Computed values

We ran PBEsol on the (010) surface plane of monoclinic Cs2BaI4 in C2/m, #12 (thickness t = 12.7 Å) and found that its ionization energy is 5.39 eV.

We ran LDA on a (001) surface slab of Pd4Ni (around 9 Å thick, {100} surface in the parent cubic setting, substitutional Au on the outermost Pd sites) and found that its net moment is 0.24 μB/atom.

We ran HSE06 on the (110) surface of Sc5CoGa4 in P4/mmm (4.5 Å film) and found that its density of states within about 0.2 eV of the Fermi level is 0.447 states/eV per atom, its spin polarisation near the Fermi level is 1.22 % and its largest spin moment on one atom is 1.806 μB.

We ran HSE06 on Ta substituting for Ga in zinc-blende GaAs in F-43m (1 in 16) (remark: doubtful: it includes the strain energy of another functional's geometry) and found that its substitution energy is 2.34 eV.

We ran SevenNet-0 (machine-learned potential) on Mg6Zn2Se5STe2 in Fmm2 and found that its bulk modulus is 45 GPa.

When the (010) surface plane of monoclinic Ga3Al2P2Sb3 in Cm, #8 (thickness t = 6.2 Å) is calculated with HSE06, the theoretical band gap is 0.74 eV.

We ran r²SCAN on Ge substituting for As (site 2 of 2) in In7P2As2Sb3 in Cm (1 in 6) and found that its lattice constant a is 7.618 Å, its lattice constant b is 4.395 Å, its lattice constant c is 25.60 Å, its mean distance from the doped site to its 4 nearest neighbours is 2.622 Å and its change in volume per atom is -0.163 %.

When the (110) surface plane of tetragonal CaLa2Cu3 in P4/mmm, #123 (thickness t = 10.0 Å) is calculated with r²SCAN, the density of states within about 0.2 eV of the Fermi level is 0.854 states/eV per atom.

We ran HSE06 on the (110) surface plane of tetragonal Sc4ZrZn in P4/mmm, #123 (thickness t = 9.1 Å) and found that its theoretical band gap is 0.00 eV.

We ran r²SCAN on rhombohedral In5N3P2 in R3m, #160 and found that its volume is 19.3 Å³/atom.

We ran r²SCAN on tin incorporated on the gallium sublattice (SnGa) (5-fold site) in orthorhombic SrPtCuGa2 in Cmme, #67 (substitution level 1/12) and found that its density of states within about 0.4 eV of the Fermi level is 0.449 states/eV per atom.

When α-SnO in P4/nmm, #129 is calculated with OFR2, the density of states within about 0.4 eV of the Fermi level is 0.050 states/eV per atom.

We ran rVV10 on triclinic Bi6S11I in P1, #1 (middle dopant pair) and found that its interaction energy of the pair (negative for attraction) is -0.900 eV.

We ran mBEEF on a neutral interstitial copper atom (Cu_i) in orthorhombic MoBr3 in Pmmn, #59 (32-atom simulation cell, Br-rich chemical potentials) (remark: doubtful: it includes the strain energy of another functional's geometry) and found that its defect formation energy is 1.87 eV.

We ran r²SCAN on orthorhombic HfZr3InBi in Amm2, #38 and found that its volume is 22.8 Å³/atom.

When scheelite SrWO4 is calculated with PBEsol, the elastic constant C44 is 31.15 GPa, the Poisson's ratio (Hill average) is 0.306, the longitudinal speed of sound in a polycrystal is 4.220 km/s, the transverse speed of sound in a polycrystal is 2.230 km/s and the elastic Debye temperature is 304.5 K.

We ran r²SCAN on bismuth incorporated on the silicon sublattice (BiSi) in tetragonal Ir3Si in I4/mcm, #140 (with 25% bismuth) (remark: doubtful: the average over energy may be far from the value at the Fermi level itself, and can even change the other way) and found that its density of states within about 0.4 eV of the Fermi level is 0.534 states/eV per atom.

When a (110) surface slab of CaHg (thickness ≈ 10 Å, Cd substituted for the outermost Hg) is calculated with r²SCAN, the density of states within about 0.2 eV of the Fermi level is 0.704 states/eV per atom.

When a (10-10) surface slab of TiV2 (thickness ≈ 13 Å, Ta substituted for the outermost V) is calculated with PBEsol, the work function is 4.05 eV.

When orthorhombic Sr2Zn4InAl3 in C222, #21 is calculated with HSE12s, the density of states within about 0.4 eV of the Fermi level is 0.336 states/eV per atom.

We ran PBEsol on tetragonal Cs4RhO4 in I4/m, #87 (remark: not the ground state; doubtful: the gap is so narrow that the bands may be inverted) and found that its hole mass (harmonic mean over directions) is 3.690 m_e.

When monoclinic Ti4Ta3CrN6 in C2/m, #12 is calculated with r²SCAN, the volume is 10.9 Å³/atom.

We ran r²SCAN+rVV10 on an ultrathin sheet of rhombohedral Cu2SnCl6 in R3, #146 (1 ML) and found that its electron affinity is 4.76 eV.

We ran PBEsol on the (100) surface of LaIrSn3 in I4mm (9.5 Å film) and found that its work function is 4.15 eV.

When the (100) surface plane of tetragonal SrRuSb2 in P4/nmm, #129 (thickness t = 6.5 Å) is calculated with v2-sregTM (remark: doubtful), the density of states within about 0.2 eV of the Fermi level is 0.642 states/eV per atom.

When rhombohedral KNa2Au3P2 in R-3m, #166 is calculated with r²SCAN, the theoretical widest gap near the Fermi level is 0.551 eV and the theoretical gap between filled and empty levels is 0.551 eV.

When tetragonal AgSnBi in I4mm, #107 is calculated with WC (remark: doubtful), the mean Fermi velocity is 8.027 10⁵ m/s.

When the (010) surface plane of monoclinic Cd5STe4 in Cm, #8 (thickness t = 4.5 Å) is calculated with HSE06, the surface energy is 0.19 J/m2.

We ran r²SCAN on tetragonal YPd6Sb in P4/mmm, #123 and found that its density of states within about 0.4 eV of the Fermi level is 0.433 states/eV per atom.

When the (11-20) surface of MgCdHg3S5 in R3m (8.3 Å film) is calculated with PBEsol, the ionization energy is 5.81 eV.

We ran DD-r²SCANH on monoclinic Ga2AlPAs2 in C2, #5 and found that its theoretical widest gap near the Fermi level is 2.241 eV and its theoretical gap between filled and empty levels is 2.241 eV.

We ran LDA on cadmium incorporated on the tin sublattice (CdSn) in tetragonal WNi9Sn2 in P4/mmm, #123 (substitution level 1/8) (remark: doubtful: it includes the strain energy of another functional's geometry) and found that its substitution energy is 0.40 eV.